{"compound": "tetragonal NbMn2O6", "space_group": "P4_2nm", "method": "r2SCAN+U", "calculated band gap [eV]": 0.13}
{"compound": "hexagonal VFe3S4", "space_group": "P6_3mc", "method": "HSE06", "calculated band gap [eV]": 1.67}
{"compound": "monoclinic Al3Mg3N5", "space_group": "Pc", "method": "HSE06", "calculated least direct gap [eV]": 3.52, "density [g/cm³]": 3.03, "energy above competing phases [meV/atom]": 30, "experiment": "Al3Mg3N5 (hexagonal): density = 3.05 g/cm³"}
{"compound": "tetragonal MgSc3Si", "space_group": "P4/nmm", "method": "r²SCAN", "volume [Å³/atom]": 22.6}